Computed values

Crystal  System  Theory  Remark  Result
rutile TiO2 with 4 Ge for Ti in 8 formula units  one quasi-random cell, stress-free, space group Cm, the ideal rutile cell's axes a ≤ b, single domain at 0 K and fixed strain  LDA  the same calculation in r2SCAN+rVV10 missed its lab check; the cell is polar, so this may be a frozen ferroelectric's response; undoped rutile TiO2 comes out much too soft  average static permittivity ⟨εs⟩ 43.0; static κ along the a axis 46.5; static relative permittivity along the b axis 46.5; static k value in the c direction 36.0
polar orthorhombic (Pca21) ZrO2  (111) film at +2% biaxial strain  r2SCAN+rVV10  not checked against measurements  tr(ε^S)/3 (static, relative) 27.7; out-of-plane static relative permittivity of the film, strain-clamped 26.5; ε∞ (mean) 5.05; long-axis (a) static dielectric constant, strain-clamped 22.4; clamped static relative permittivity along b 30.0; ε33^S (static, polar axis c) 30.6